First-principles data

hafnon (hafnium silicate), Ar$_{i}$ | DFT-HSE06 (remark: the carriers may be the host's own; a lower state may be missing; the guest may have taken a host atom's site; this method missed its lab check) | highest stable charge state: 2 e
slab model of the monoclinic Hf$_{0.5}$Zr$_{0.5}$O$_{2}$ (110) surface (P21/c, free-standing, 8 cation layers), ordering: alternating Hf/Zr planes, surface substitution: O → 2 Cl, substitutions per face per cell: 1, cell area: 38 Å² | r2SCAN+rVV10 (remark: not checked against measurements) | interlayer relaxation between cation layers 7 and 8 relative to the bulk (numbered from the surface with the higher vacuum level): -4.3 %
surface reaction CH$_{3}$CHCH$_{2}$_ads → CH$_{2}$CHCH$_{2}$_ads + H_ads on TiN(100), N/Ti termination | harmonic transition-state theory on RPBE//rev-vdW-DF2 (remark: the reactant is unbound in this method, so this means little) | decadic logarithm of the forward rate coefficient in s⁻¹ at 200 °C: -0.4 | decadic logarithm of the forward rate coefficient in s⁻¹ at 300 °C: 1.7 | decadic logarithm of the forward rate coefficient in s⁻¹ at 400 °C: 3.2
crystalline InGaZnO$_{4}$ (R3m) containing 7.7×10²⁰ cm⁻³ of substitutional I on 1.56% of the O positions, crystal with Ga and Zn in separate layers, periodic array of neutral dopants, site beside 1 Ga and 3 Zn, at the undoped r2SCAN lattice | DFT-r2SCAN (remark: not checked against measurements) | average linear lattice strain if the cell were allowed to relax: 0.625 % | lattice strain Δc/c₀ at zero stress: 1.218 % | relative linear expansion perpendicular to c expected on cell optimization: 0.328 % | linear lattice strain per unit dopant concentration: 8.15 Å3 | calculated ΔE$_{g}$ from dopant-induced strain only: -0.087 eV